First-principles data

Sn on Mo's site in amorphous MoN, mean over sites / PBEsol on r2SCAN geometries (remark: not checked against measurements; a learned potential made the glass; sites were chosen for an easy hop of the host's atom) / binding energy with an adjacent molybdenum vacancy, positive when binding is favorable: 0.91 eV